Simulation summary

Task: estimate the r²SCAN+rVV10 result for Sn(NMe2)4 adsorbed on 4H-SiC(0001), with one OH on each top Si atom (coverage 1.02 per nm², intact) (remark: an idealized termination).
Answer: Q_Bader(adsorbate), net 0.10 e and vacuum energy level shift on adsorption -0.81 eV